With HSE06, we obtain for Cl<sub>4</sub>CsCu<sub>2</sub>Tl(100) surface in I222 (t<sub>film</sub> = 11.1 Å) a VBM depth below vacuum of 6.71 eV.

With r2SCAN, we obtain for rhodium substituting for cobalt in a sheet of AuCoF<sub>6</sub> (substituted fraction x = 1/4) a VBM depth below vacuum of 7.90 eV.

Calculations on AsCdCs(100) surface in P4/nmm (t<sub>film</sub> = 6.9 Å) with PBEsol yield a VBM depth below vacuum of 3.10 eV.

With LDA, we obtain for NiAs-type MgSe(11-20) surface (t<sub>film</sub> = 11.5 Å) a VBM depth below vacuum of 6.03 eV.